First-principles data

Within rev-vdW-DF2, adsorbed SiOC(CH3)(CHC(CH3)(O)) on CoSi2(110) with Co/Si termination is found to have a O-Si bond length within the adsorbate of 1.68 Å.